Compound & Space group & System & Theory & Remark & Result & measured \\
\hline
body-centered tetragonal In & - & Pt(In) center, site fraction 1/32 & HISS & - & DOS near E_F (about ±0.4 eV) 0.378 states/eV per atom & - \\
monoclinic Si2OSe3 & C2/m & - & HSE06+D3 & - & hole effective mass (harmonic mean over directions) 1.794 mₑ & - \\
TiMnO4 & I-4m2 & (100) surface, 7.4 Å film & BLYP & - & total magnetic moment per atom 0.50 μB per atom & - \\
hexagonal ZnSe & - & Ta(Zn) center, doped with 4.17% tantalum & HSE06 & doubtful: the cells may differ in a second way, such as a distortion that only some of them made, so their differences needn't come from the stated change & theoretical widest gap in the density of states around E_F 1.338 eV & undoped ZnSe (wurtzite, P63mc): band gap 2.8 eV (300 K, direct) \\
orthorhombic MgCu2SiS2Se2(1 1 0) & Fmm2 & 11.0 Å thick layer & r²SCAN & - & E_surf 0.71 J/m² & - \\
Ta3B2 & P4/mbm & In substituting for Ta (12-fold site), 1 in 18 & r²SCAN & - & cell length a 6.189 Å; c-axis length 3.299 Å; average of the 12 shortest interatomic distances from the doping site 2.768 Å; relative change in mean atomic volume 0.605 % & - \\
tetragonal LaRhSb2(1 0 1) & P4/nmm & 12.0 Å thick layer & LDA & - & theoretical electronic band gap 0.00 eV & - \\
monoclinic Co2Pt3Ni4 & C2/m & V(Pt)^{0} center (next to 3 Co, 7 Ni and 2 Pt), 36-site supercell, all Δμ = 0 relative to the elemental phases & LDA & doubtful: it includes the strain energy of another functional's geometry & formation enthalpy 2.70 eV & - \\
triclinic Hf2Zr2C3 & P-1 & - & r²SCAN+SOC & doubtful: it includes the strain energy of another functional's geometry & E_f -1.00 eV per atom & - \\
1T-NbSe2 & P-3m1 & - & vdW-DF-cx & - & DOS near E_F (about ±0.4 eV) 0.565 states/eV per atom & - \\
Ga2Al & P4/mmm & - & HSE06 & - & DOS near E_F (about ±0.2 eV) 0.356 states/eV per atom; Fermi-surface average of v_F 12.42 10⁵ m/s & - \\
tetragonal Nb5Se4 & I4/m & Al(Nb) center (7-fold site), site fraction 1/15 & PBEsol & - & DOS near E_F (about ±0.4 eV) 0.518 states/eV per atom & - \\